When SrCu₂(SeO₃)₂Cl₂ (P2₁) is calculated with DFT-r2SCAN, the stiffness coefficient c46 is -0.9 GPa.
We ran DFT-r2SCAN on LiEu₂IrO₆ (P2₁/c) and found that its stiffness coefficient c46 is 3.8 GPa.
We ran DFT-r2SCAN on HoVB4 (Pbam) and found that its stiffness coefficient c11 is 514 GPa, its stiffness coefficient c12 is 77.2 GPa, its stiffness coefficient c13 is 102 GPa, its stiffness coefficient c22 is 514 GPa, its stiffness coefficient c23 is 111 GPa and its stiffness coefficient c33 is 377 GPa.
We ran DFT-r2SCAN on Sr₈Rh₃TaO₁₆ (I4̄) and found that its stiffness coefficient c16 is -0.6 GPa.
We ran DFT-r2SCAN on LaPt₅ (P6/mmm) and found that its stiffness coefficient c11 is 281 GPa, its stiffness coefficient c12 is 144 GPa, its stiffness coefficient c13 is 138 GPa, its stiffness coefficient c33 is 359 GPa and its stiffness coefficient c44 is 75.7 GPa.
We ran DFT-r2SCAN on Ba₂Mg₃Si₄ (C2/m) and found that its stiffness coefficient c46 is 4.3 GPa.
We ran DFT-r2SCAN on Ti₆AuSn (Pm3̄) and found that its stiffness coefficient c11 is 245 GPa, its stiffness coefficient c12 is 71.5 GPa and its stiffness coefficient c44 is 68.8 GPa.
When AgInAl₄Se₈ (C2) is calculated with r2SCAN+rVV10, the stiffness coefficient c44 is 30.6 GPa, the stiffness coefficient c55 is 15.7 GPa, the stiffness coefficient c66 is 31.5 GPa, the stiffness coefficient c15 is 1.2 GPa, the stiffness coefficient c25 is 0.2 GPa and the stiffness coefficient c35 is -1.0 GPa.
When Ba₆PdAg (R3̄) is calculated with DFT-r2SCAN, the stiffness coefficient c11 is 21.2 GPa, the stiffness coefficient c12 is 7.3 GPa, the stiffness coefficient c13 is 7.0 GPa, the stiffness coefficient c33 is 24.4 GPa, the stiffness coefficient c44 is 5.1 GPa and the stiffness coefficient c14 is -1.1 GPa.
When In2TeSe (P-6m2) is calculated with r2SCAN+rVV10, the stiffness coefficient c11 is 62.9 GPa, the stiffness coefficient c12 is 21.3 GPa, the stiffness coefficient c13 is 11.8 GPa, the stiffness coefficient c33 is 30.2 GPa and the stiffness coefficient c44 is 9.8 GPa.
We ran DFT-r2SCAN on Sr2CuZn2 (C2/m) and found that its stiffness coefficient c46 is 1.6 GPa.
When LaPd₂SbP (P4/nmm) is calculated with DFT-r2SCAN, the stiffness coefficient c11 is 161 GPa, the stiffness coefficient c12 is 92.2 GPa, the stiffness coefficient c13 is 83.1 GPa, the stiffness coefficient c33 is 176 GPa, the stiffness coefficient c44 is 34.2 GPa and the stiffness coefficient c66 is 36.7 GPa.
We ran r2SCAN+rVV10 on H₂SeO₄ (P2₁2₁2₁) and found that its stiffness coefficient c11 is 59.9 GPa, its stiffness coefficient c12 is 7.2 GPa, its stiffness coefficient c13 is 11.4 GPa, its stiffness coefficient c22 is 46.8 GPa, its stiffness coefficient c23 is 9.8 GPa and its stiffness coefficient c33 is 28.2 GPa.
We ran r2SCAN+rVV10 on NbOBr₂Cl (C2) and found that its stiffness coefficient c46 is 1.0 GPa.
We ran DFT-r2SCAN on Ag₂Au₈Sn (C2/m) and found that its stiffness coefficient c44 is 25.8 GPa, its stiffness coefficient c55 is 14.3 GPa, its stiffness coefficient c66 is 30.1 GPa, its stiffness coefficient c15 is -3.7 GPa, its stiffness coefficient c25 is 0.9 GPa and its stiffness coefficient c35 is 7.1 GPa.
When La4GaSi3 (Pmm2) is calculated with DFT-r2SCAN, the stiffness coefficient c11 is 122 GPa, the stiffness coefficient c12 is 38.5 GPa, the stiffness coefficient c13 is 28.5 GPa, the stiffness coefficient c22 is 112 GPa, the stiffness coefficient c23 is 45.6 GPa and the stiffness coefficient c33 is 117 GPa.
When FeNi3 (I4/mmm) is calculated with DFT-r2SCAN, the stiffness coefficient c11 is 286 GPa, the stiffness coefficient c12 is 173 GPa, the stiffness coefficient c13 is 168 GPa, the stiffness coefficient c33 is 298 GPa, the stiffness coefficient c44 is 127 GPa and the stiffness coefficient c66 is 144 GPa.
We ran DFT-r2SCAN on ErWB₄ (Pbam) and found that its stiffness coefficient c44 is 217 GPa, its stiffness coefficient c55 is 215 GPa and its stiffness coefficient c66 is 225 GPa.
We ran DFT-r2SCAN on Hf4Mn3Rh (P2/m) and found that its stiffness coefficient c46 is -4.9 GPa.
When 3R-CaSi2 (R-3m) is calculated with DFT-r2SCAN, the stiffness coefficient c11 is 141 GPa, the stiffness coefficient c12 is 39.1 GPa, the stiffness coefficient c13 is 25.3 GPa, the stiffness coefficient c33 is 141 GPa, the stiffness coefficient c44 is 47.4 GPa and the stiffness coefficient c14 is 4.2 GPa.
We ran DFT-r2SCAN on Ag₅Al₂ (C2/m) and found that its stiffness coefficient c11 is 150 GPa, its stiffness coefficient c12 is 101 GPa, its stiffness coefficient c13 is 74.2 GPa, its stiffness coefficient c22 is 133 GPa, its stiffness coefficient c23 is 90.9 GPa and its stiffness coefficient c33 is 160 GPa.
When RhPd₂PtSn₂ (Pmc2₁) is calculated with DFT-r2SCAN, the stiffness coefficient c44 is 32.7 GPa, the stiffness coefficient c55 is 55.6 GPa and the stiffness coefficient c66 is 45.8 GPa.
We ran DFT-r2SCAN on LaMg₂SnN (P4/mmm) and found that its stiffness coefficient c11 is 121 GPa, its stiffness coefficient c12 is 70.1 GPa, its stiffness coefficient c13 is 35.5 GPa, its stiffness coefficient c33 is 174 GPa, its stiffness coefficient c44 is 56.7 GPa and its stiffness coefficient c66 is 91.7 GPa.
When Sn₆TeSe₂S₃ (C2/m) is calculated with r2SCAN+rVV10, the stiffness coefficient c44 is 45.9 GPa, the stiffness coefficient c55 is 16.3 GPa, the stiffness coefficient c66 is 15.8 GPa, the stiffness coefficient c15 is 16.3 GPa, the stiffness coefficient c25 is -0.8 GPa and the stiffness coefficient c35 is -3.1 GPa.
We ran DFT-r2SCAN on Ba₂RhSn₆ (P3̄m1) and found that its stiffness coefficient c11 is 61.6 GPa, its stiffness coefficient c12 is 16.8 GPa, its stiffness coefficient c13 is 26.6 GPa, its stiffness coefficient c33 is 96.6 GPa, its stiffness coefficient c44 is 27.9 GPa and its stiffness coefficient c14 is 0.7 GPa.
We ran DFT-r2SCAN on Mg₈PtSn₂ (Immm) and found that its stiffness coefficient c44 is 19.2 GPa, its stiffness coefficient c55 is 17.2 GPa and its stiffness coefficient c66 is 37.4 GPa.
When ordered Sc₂Ga₂.₅Al₀.₅ (P4/m) is calculated with DFT-r2SCAN, the stiffness coefficient c16 is -0.5 GPa.
We ran DFT-r2SCAN on LaIrO3 (Pnma) and found that its stiffness coefficient c11 is 269 GPa, its stiffness coefficient c12 is 146 GPa, its stiffness coefficient c13 is 202 GPa, its stiffness coefficient c22 is 343 GPa, its stiffness coefficient c23 is 145 GPa and its stiffness coefficient c33 is 230 GPa.
We ran DFT-r2SCAN on CaLa2Pd4Ge3 (P-4m2) and found that its stiffness coefficient c11 is 128 GPa, its stiffness coefficient c12 is 65.6 GPa, its stiffness coefficient c13 is 79.5 GPa, its stiffness coefficient c33 is 113 GPa, its stiffness coefficient c44 is 17.6 GPa and its stiffness coefficient c66 is 31.2 GPa.
When W2AlB (P63/mmc) is calculated with DFT-r2SCAN, the stiffness coefficient c11 is 351 GPa, the stiffness coefficient c12 is 114 GPa, the stiffness coefficient c13 is 181 GPa, the stiffness coefficient c33 is 317 GPa and the stiffness coefficient c44 is 179 GPa.
We ran DFT-r2SCAN on CaZnAs (C2/m) and found that its stiffness coefficient c46 is -6.0 GPa.
We ran DFT-r2SCAN on Y₂Ni₂Ga (Immm) and found that its stiffness coefficient c44 is 20.4 GPa, its stiffness coefficient c55 is 34.8 GPa and its stiffness coefficient c66 is 58.1 GPa.